Simulation summary

crystal	case	method	remark	enthalpy of dissolution of the solute from its elemental form [eV]
CsCl-type FeRh	isolated Pd solute atom	r²SCAN	it replaces Fe; with a chemical potential of -0.46 eV for the replaced atom	-0.06